First-principles data

compound  system  theory  remark  O 1s binding energy shift without final-state effects, relative to the O average in the defect-free film [eV]  O 1s BE shift (initial state only, same atom, defective minus pristine) [eV]
amorphous InGaZnO4 of low density (5.24 g/cm³)  O atom (bonded to 2 Ga and 2 Zn; 3.72 Å from the defect) at interstitial H (charge +1; as a hydroxyl; nearest metals Ga at 2.4 Å, Zn at 2.4 Å, In at 3.1 Å, Ga at 3.3 Å and Ga at 3.3 Å)  r²SCAN  not checked against measurements; a learned potential made the glass; without the cell's charged background, about 0.2 eV higher per unit of positive charge; with the core hole its sign may differ  0.56  -0.07